crystal & theory & remark & energy barrier measured from the isolated adsorbed reactants [eV] \\
\hline
reaction of adsorbed Cp with adsorbed atomic O to form adsorbed cyclo[CCHCHCHCH] and adsorbed OH on Ru(10-15) & rev-vdW-DF2 & this method missed its lab check & 1.48 \\
surface reaction MoBr$_{2}$(ads) + H(ads) → MoBr(ads) + HBr(ads) on Mo(110) & RPBE//rev-vdW-DF2 & probably too high; only an estimate, as no saddle converged; the top lies below the separated reactants or products & 2.39 \\